Calculated properties

r2SCAN on HSE06 geometries gives a pair made of a substitutional Zn impurity at the In site and a substitutional N impurity at the O site (ZnIn–NO) in bixbyite In2O3 (space group Ia-3, #206) (charge +3, spin 1/2, on the In site with 6 O at a mean 2.19 Å, about C1 symmetry, nucleus: In with 6 O at 2.11 to 2.29 Å, 3.1 Å from the atom with the most spin) an indium-115 quadrupole coupling constant eQV_zz/h of 195 MHz and a site spin magnetisation (Voronoi-cell integration) of 0.008 electrons.